Calculated properties

According to r²SCAN, LiY8Cu3P4O8 (space group P-3m1) has a density of 5.25 g/cm³, a decomposition energy ΔEd (compound minus competing phases) of 37 meV atom⁻¹ and a cohesive energy of the solid of 6.05 eV per atom. At the r²SCAN level, Ba2GeS4 (space group No. 62) shows a density of 4.09 g/cm³, a decomposition energy ΔEd (compound minus competing phases) of 18 meV atom⁻¹ and a cohesive energy of the solid of 4.52 eV per atom. Measurements on it find a density of 4.15 g/cm³ (orthorhombic). At the r²SCAN+rVV10 level, Ca9Sn7Se16 (space group No. 223) shows a density of 4.81 g/cm³ and a cohesive energy of the solid of 4.22 eV per atom. According to r²SCAN, Sr3Al3Ge2SbO14 (space group No. 150) has a density of 4.59 g/cm³, a decomposition energy ΔEd (compound minus competing phases) of -32 meV atom⁻¹ and a cohesive energy of the solid of 5.65 eV per atom.